{"formula": "Rb2WO4 (rubidium tungstate)", "sg": "Fd-3m, No. 227", "xc": "PBE", "mass per unit volume [g/cm^3]": 4.838, "mean nearest-neighbour distance [angstrom]": 2.118, "lattice parameter a [angstrom]": 10.48, "average distance from the Rb site to its 6 nearest neighbors [angstrom]": 2.915}
{"formula": "In4Te3", "sg": "R-3m", "xc": "PBEsol", "mass per unit volume [g/cm^3]": 6.770, "mean nearest-neighbour distance [angstrom]": 3.052, "lattice parameter a [angstrom]": 4.307, "unit-cell edge length c [angstrom]": 38.57}
{"formula": "EuZrO2S", "sg": "P4/mmm", "xc": "PBEsol", "mass per unit volume [g/cm^3]": 5.932, "mean nearest-neighbour distance [angstrom]": 2.322, "lattice parameter a [angstrom]": 4.105, "unit-cell edge length c [angstrom]": 5.104, "average distance from the Zr site to its 4 nearest neighbors [angstrom]": 2.053}
{"formula": "CuGaInO4", "sg": "R3m, No. 160", "xc": "PBEsol", "mass per unit volume [g/cm^3]": 6.424, "mean nearest-neighbour distance [angstrom]": 1.971, "lattice parameter a [angstrom]": 3.375, "unit-cell edge length c [angstrom]": 24.54, "average distance from the Cu site to its 4 nearest neighbors [angstrom]": 1.970}
{"formula": "GeS", "sg": "F-43m", "xc": "rVV10", "mass per unit volume [g/cm^3]": 3.046, "mean nearest-neighbour distance [angstrom]": 2.646, "lattice parameter a [angstrom]": 6.111, "minimum Ge–neighbor distance d_min [angstrom]": 2.646, "experiment": "GeS (amorphous): density = 3.31 g/cm³ (freshly precipitated powder)"}
{"formula": "ZrVMo2Si4", "sg": "Pmm2", "xc": "PBE", "mass per unit volume [g/cm^3]": 6.013, "mean nearest-neighbour distance [angstrom]": 2.562, "lattice parameter a [angstrom]": 3.013, "unit-cell parameter b [angstrom]": 7.842, "unit-cell edge length c [angstrom]": 5.218, "average distance from the V site to its 12 nearest neighbors [angstrom]": 2.824}
{"formula": "ZrNb4AlN6", "sg": "P3m1", "xc": "PBEsol", "mass per unit volume [g/cm^3]": 7.633, "mean nearest-neighbour distance [angstrom]": 2.151, "lattice parameter a [angstrom]": 3.063, "unit-cell edge length c [angstrom]": 15.37, "average distance from the Al site to its 6 nearest neighbors [angstrom]": 2.087}
{"formula": "AlY3O6", "sg": "R-3, No. 148", "xc": "r²SCAN", "mass per unit volume [g/cm^3]": 4.986, "mean nearest-neighbour distance [angstrom]": 2.087, "lattice parameter a [angstrom]": 5.505, "unit-cell edge length c [angstrom]": 29.67, "average distance from the Y site to its 6 nearest neighbors [angstrom]": 2.272}
{"formula": "Pb3Cd5Te8", "sg": "Cm, No. 8", "xc": "PBE", "mass per unit volume [g/cm^3]": 6.114, "mean nearest-neighbour distance [angstrom]": 2.901, "lattice parameter a [angstrom]": 32.38, "unit-cell parameter b [angstrom]": 4.706, "unit-cell edge length c [angstrom]": 7.881, "∠(a, c) of the conventional cell [°]": 94.20}
{"formula": "TiLiC2O6", "sg": "R32, No. 155", "xc": "PBE", "mass per unit volume [g/cm^3]": 2.853, "mean nearest-neighbour distance [angstrom]": 1.473, "lattice parameter a [angstrom]": 4.652, "unit-cell edge length c [angstrom]": 16.28, "average distance from the Ti site to its 6 nearest neighbors [angstrom]": 2.075}
{"formula": "Nb2Hf3Te10", "sg": "P-3m1, No. 164", "xc": "PBE+D3(BJ)", "mass per unit volume [g/cm^3]": 8.279, "mean nearest-neighbour distance [angstrom]": 2.833, "lattice parameter a [angstrom]": 3.759, "unit-cell edge length c [angstrom]": 32.74, "average distance from the Nb site to its 6 nearest neighbors [angstrom]": 2.806}
{"formula": "Ca3AsSb", "sg": "Pm-3m, No. 221", "case": "-1.2% uniaxial strain along [110]", "xc": "PBEsol", "mass per unit volume [g/cm^3]": 3.315, "mean nearest-neighbour distance [angstrom]": 2.923, "shortest bond length from Sb to its first coordination sphere [angstrom]": 3.789, "longest Sb–X distance (X = first-shell neighbor) [angstrom]": 3.860, "mean transverse normal strain [%]": 0.342}
{"formula": "Au7Ag", "sg": "Fm-3m, No. 225", "xc": "PBE", "mass per unit volume [g/cm^3]": 17.21, "mean nearest-neighbour distance [angstrom]": 2.938, "lattice parameter a [angstrom]": 8.309, "average distance from the Ag site to its 12 nearest neighbors [angstrom]": 2.938}
{"formula": "HfSSe", "sg": "P63mc, No. 186", "xc": "PBE+D3(BJ)", "mass per unit volume [g/cm^3]": 6.901, "mean nearest-neighbour distance [angstrom]": 2.580, "lattice parameter a [angstrom]": 3.660, "unit-cell edge length c [angstrom]": 12.01, "average distance from the Hf site to its 6 nearest neighbors [angstrom]": 2.602}
{"formula": "CsPtGe3", "sg": "I4mm", "xc": "PBEsol", "mass per unit volume [g/cm^3]": 8.175, "mean nearest-neighbour distance [angstrom]": 2.746, "lattice parameter a [angstrom]": 4.584, "unit-cell edge length c [angstrom]": 10.55, "average distance from the Cs site to its 17 nearest neighbors [angstrom]": 3.516}
{"formula": "Co2InAs", "sg": "P21", "xc": "PBEsol", "mass per unit volume [g/cm^3]": 9.184, "mean nearest-neighbour distance [angstrom]": 2.362, "unit-cell parameter b [angstrom]": 4.724, "∠(a, c) of the conventional cell [°]": 94.26, "average distance from the As site to its 13 nearest neighbors [angstrom]": 2.763}
{"formula": "Pd3Li2SSe8", "sg": "R-3m, No. 166", "xc": "PBE", "mass per unit volume [g/cm^3]": 5.410, "mean nearest-neighbour distance [angstrom]": 2.531, "lattice parameter a [angstrom]": 7.660, "unit-cell edge length c [angstrom]": 18.07, "Se-site bond distance averaged over the first neighbor shell [angstrom]": 2.544}
{"formula": "cubic mercury(II) fluoride", "xc": "PBE", "mass per unit volume [g/cm^3]": 8.782, "mean nearest-neighbour distance [angstrom]": 2.447, "lattice parameter a [angstrom]": 5.651, "average distance from the Hg site to its 8 nearest neighbors [angstrom]": 2.447, "experiment": "a = 5.55 Å (fluorite type (C1))"}
{"formula": "VMoP2", "sg": "Imm2, No. 44", "xc": "PBE", "mass per unit volume [g/cm^3]": 6.194, "mean nearest-neighbour distance [angstrom]": 2.424, "lattice parameter a [angstrom]": 3.195, "unit-cell parameter b [angstrom]": 3.214, "unit-cell edge length c [angstrom]": 10.90, "average distance from the Mo site to its 6 nearest neighbors [angstrom]": 2.458}
{"formula": "ordered Cd0.75Hg0.25S", "sg": "Cmmm, No. 65", "xc": "PBEsol", "mass per unit volume [g/cm^3]": 6.837, "mean nearest-neighbour distance [angstrom]": 2.585, "lattice parameter a [angstrom]": 7.860, "unit-cell parameter b [angstrom]": 10.67, "unit-cell edge length c [angstrom]": 3.857, "average distance from the Hg site to its 2 nearest neighbors [angstrom]": 2.488}
{"formula": "W3MoS8", "sg": "P-6m2", "xc": "rVV10", "mass per unit volume [g/cm^3]": 6.729, "mean nearest-neighbour distance [angstrom]": 2.439, "lattice parameter a [angstrom]": 3.214, "unit-cell edge length c [angstrom]": 24.93, "average distance from the S site to its 3 nearest neighbors [angstrom]": 2.439}
{"formula": "Ru2MoGe2Si4", "sg": "Cm", "xc": "PBE", "mass per unit volume [g/cm^3]": 7.071, "mean nearest-neighbour distance [angstrom]": 2.493, "lattice parameter a [angstrom]": 12.41, "unit-cell parameter b [angstrom]": 3.362, "unit-cell edge length c [angstrom]": 6.747, "∠(a, c) of the conventional cell [°]": 112.0}
{"formula": "C15 V2Ta", "case": "-1% uniaxial strain along [001]", "xc": "r²SCAN", "mass per unit volume [g/cm^3]": 10.51, "mean nearest-neighbour distance [angstrom]": 2.643, "shortest bond length from Ta to its first coordination sphere [angstrom]": 2.922, "longest Ta–X distance (X = first-shell neighbor) [angstrom]": 3.073, "mean transverse normal strain [%]": 0.412}
{"formula": "SrHf3O6", "sg": "P4/mmm", "xc": "PBEsol", "mass per unit volume [g/cm^3]": 8.849, "mean nearest-neighbour distance [angstrom]": 2.191, "lattice parameter a [angstrom]": 4.071, "unit-cell edge length c [angstrom]": 8.144, "Hf-site bond distance averaged over the first neighbor shell [angstrom]": 2.433}
{"formula": "ordered Cd0.8Hg0.2S", "sg": "P3m1, No. 156", "case": "P3m1 order with 10% unlike pairs", "xc": "PBEsol", "mass per unit volume [g/cm^3]": 5.393, "mean nearest-neighbour distance [angstrom]": 2.529, "lattice parameter a [angstrom]": 4.138, "unit-cell edge length c [angstrom]": 33.66, "experiment": "Cd0.8Hg0.2S (phase not stated): density = 5.492 g/cm³ (orthorhombic, X-ray density from lattice parameters)"}
{"formula": "fluorite-type SnO2", "sg": "Fm-3m", "xc": "r²SCAN", "mass per unit volume [g/cm^3]": 7.648, "experiment": "SnO2 (cassiterite, P42/mnm): density = 6.95 g/cm³ (single crystal)"}
{"formula": "Sn2LaNaO6", "sg": "I-42m, No. 121", "xc": "PBEsol", "mass per unit volume [g/cm^3]": 6.387, "mean nearest-neighbour distance [angstrom]": 2.144, "lattice parameter a [angstrom]": 5.604, "unit-cell edge length c [angstrom]": 8.202, "average distance from the Na site to its 20 nearest neighbors [angstrom]": 3.103}
{"formula": "MoC2", "sg": "P6222, No. 180", "xc": "PBE", "mass per unit volume [g/cm^3]": 7.542, "mean nearest-neighbour distance [angstrom]": 2.144, "lattice parameter a [angstrom]": 4.097, "unit-cell edge length c [angstrom]": 5.451, "average distance from the C site to its 10 nearest neighbors [angstrom]": 2.283}
{"formula": "ScAlO3 (scandium aluminate)", "sg": "R-3, No. 148", "case": "R3 order with 36% unlike pairs", "xc": "PBEsol", "mass per unit volume [g/cm^3]": 3.943, "mean nearest-neighbour distance [angstrom]": 1.957, "lattice parameter a [angstrom]": 5.057, "unit-cell edge length c [angstrom]": 27.38, "experiment": "ScAlO3 (perovskite, Pnma): density = 4.28 g/cm³"}
{"formula": "AlIn2PSb2", "sg": "I-4m2, No. 119", "xc": "PBEsol", "mass per unit volume [g/cm^3]": 4.969, "mean nearest-neighbour distance [angstrom]": 2.628, "lattice parameter a [angstrom]": 4.370, "unit-cell edge length c [angstrom]": 18.59, "average distance from the P site to its 4 nearest neighbors [angstrom]": 2.594}
{"formula": "SnPbTl2I6", "sg": "P4/mmm, No. 123", "xc": "PBE", "mass per unit volume [g/cm^3]": 4.979, "mean nearest-neighbour distance [angstrom]": 3.365, "lattice parameter a [angstrom]": 6.296, "unit-cell edge length c [angstrom]": 12.59, "average distance from the Tl site to its 12 nearest neighbors [angstrom]": 4.454}
{"formula": "Pb3CdSeTe3", "sg": "P4/mmm, No. 123", "xc": "PBEsol", "mass per unit volume [g/cm^3]": 8.094, "mean nearest-neighbour distance [angstrom]": 3.117, "lattice parameter a [angstrom]": 6.235, "unit-cell edge length c [angstrom]": 6.311, "average distance from the Pb site to its 6 nearest neighbors [angstrom]": 3.130}